Computed values

Experiment gives MgSiO3 (enstatite, Pbca) a band gap of 8.8 eV (300 K, normal-incidence specular reflectance). With DFT (r2SCAN), we obtain for clinoenstatite (MgSiO3) (P21/c) a calculated lowest direct bandgap of 5.64 eV.

With hybrid DFT (HSE06), we obtain for SrZn4S5 (P213) a calculated lowest direct bandgap of 3.35 eV.